compound & method & remark & result \\
\hline
cubic Laves phase PrMg2(111) on top of rhombohedral MgPSe3(0001) & r2SCAN+rVV10 & this method failed a lab check: work of separation & work of separation 2.31 J/m² \\
NaCl-type GdSb(100) on top of α-Ti3SiC2(10-12) & r2SCAN+rVV10 & - & work of separation 1.52 J/m²; shortest distance across 2.14 Å; contact potential -0.50 eV \\
TaN(10-11) (P-62m) on top of rhombohedral RbSmO2(10-14) & r2SCAN+rVV10 & this method failed a lab check: work of separation & work of separation 1.27 J/m² \\
Fd-3m Si(110) on F-43m GaAs(110) & r2SCAN+rVV10 & - & work of separation 2.40 J/m²; shortest distance across 2.39 Å; interface dipole 0.27 eV \\
N-terminated MoN(11−20) covered by W(110) & r2SCAN+rVV10 & - & work of separation 3.75 J/m²; work of adhesion (at most twice the metal's surface energy) 3.75 J/m²; contact angle 92 degrees; spacing 1.21 Å \\
rhombohedral TiNb3O6(11-20) on top of trigonal Pr2O3(0001) & r2SCAN+rVV10 & - & work of separation 1.27 J/m²; shortest distance across 1.85 Å; interface dipole 1.30 eV \\
R-3m Ba3V2O8(0001) on R-3c Al2O3(0001) & r2SCAN+rVV10 & - & work of separation 1.71 J/m²; shortest distance across 1.83 Å; interface dipole -2.48 eV \\
orthorhombic BaPdS2(110) on top of B3 AlSb(110) & r2SCAN+rVV10 & - & work of separation 0.61 J/m²; shortest distance across 2.35 Å; interface dipole -2.03 eV \\